Calculated properties

Mg3HgSe2Te2 (P3m1), on the lattice of Cd3HgSe2Te2 by GGA-PBEsol → theoretical band gap 0.53 eV
Rb2NaRhI6 (P-3m1) by r2SCAN+D3(BJ) → theoretical band gap 1.40 eV
InPbTe (No. 166), at the lattice parameters of InGeTe by LAK → theoretical band gap 0.00 eV
Hg₄Zn₂S₃Se₃ (No. 156), biaxially strained by -1.5% in the (0001) plane by GGA-PBEsol → theoretical band gap 0.00 eV
CaScGa (P4/nmm) by vdW-DF3-opt2 → theoretical band gap 0.00 eV
L12 AlPt₃ by r2SCAN+D3(BJ) → theoretical band gap 0.00 eV
Sc3C (R-3c) by GGA-PBEsol → theoretical band gap 0.00 eV
ordered In₀.₅Ga₀.₅P₀.₅Sb₀.₅ (No. 25) by HSE12 → theoretical band gap 0.57 eV
CaSnSSe (No. 25) by HSE06 → theoretical band gap 0.34 eV
BaZnSi (No. 194) by PBEsol+SOC → theoretical band gap 0.00 eV
KLiCdSe2 (P3m1) by HSEsol → theoretical band gap 1.91 eV
ordered Na₀.₂₅K₀.₇₅Br (No. 65) by DSH → theoretical band gap 7.54 eV
Tl₃VSe₄ (No. 217) by DD-r2SCANH → theoretical band gap 2.57 eV
ordered Ta₂.₅Nb₀.₅Ru (No. 139) by GGA-PBEsol → theoretical band gap 0.00 eV
Zr2SSe2Te (Cm), -1.5% uniaxial strain along [010], other dimensions held by GAM → theoretical band gap 0.00 eV
Cu₂SiS₃ (No. 44), biaxially strained by -0.75% in the (010) plane by HSE06 → theoretical band gap 1.28 eV; vs lab value: unstrained Cu2SiS3 (phase not stated): band gap = 2.56 eV